We ran DFT (r2SCAN) on a (010) slab of KLi₂Sb (~14 Å thick, indexed on the ordered crystal's axes, outermost Li replaced by Ag) and found that its calculated E_g (direct) is 1.194 eV.
When Ge2SeTe (Pmc21) is calculated with TASK, the calculated E_g (direct) is 1.253 eV.
We ran DFT (r2SCAN) on Ca₃SnSe₄ (No. 123) and found that its calculated E_g (direct) is 0.557 eV.
We ran DFT-PBEsol on a (100) slab of Fr₂SnI₄ (~9 Å thick, indexed on the ordered crystal's axes, outermost I replaced by Cl) and found that its calculated E_g (direct) is 1.324 eV.
When the (010) surface of MgCdZnTe3 (Cm) (8.9 Å film) is calculated with HISS+SOC, the calculated E_g (direct) is 2.883 eV.
When the (100) Cs₂PbBrI₃ surface (No. 71) (8.8 Å thick) is calculated with DFT (LDA), the calculated E_g (direct) is 1.810 eV.
We ran DFT (r2SCAN) on the (001) BaSnS₃ surface (No. 62) (14.5 Å thick) and found that its calculated E_g (direct) is 1.316 eV.
When the (100) surface of GaI2 (C2) (8.2 Å film) is calculated with hybrid DFT (HSE06), the calculated E_g (direct) is 3.562 eV.